Simulation summary

At the optB88-vdW//rev-vdW-DF2 level, the reaction Ru(cod)(CO)3* → Ru(cyclo[CCH2CH2CHCHCH2CH2CH])(CO)3* + H* on Ru(0001) precovered with 7.5 NH per nm² (1.59 nm² cell, cod: 1,5-cyclooctadiene) (remark: the same calculation in rev-vdW-DF2 missed its lab check on clean surfaces' barriers; the layer has a lower arrangement that the search missed; the barrier may be too high, as the path starts above the reactants' lowest state; the saddle has no imaginary mode on a rigid slab) shows an energy of the transition state relative to the gas-phase reactant of -1.81 eV and an energy of the transition state less that on the clean surface, both relative to the gas of 1.62 eV. According to optB88-vdW//rev-vdW-DF2, RhCl(PF3)2* → Rh(PF3)2* + Cl* on Rh(111) precovered with 11.4 Al/nm² (surface cell area 1.57 nm²) (remark: the same calculation in rev-vdW-DF2 missed its lab check on clean surfaces' barriers; the surface itself rearranges; counts from the reactant's rearranged layer; the top may be too high, as its layer is in a higher form than the reactant's; the search may have missed a lower arrangement of the layer) has an energy of the transition state relative to the gas-phase reactant of -4.53 eV.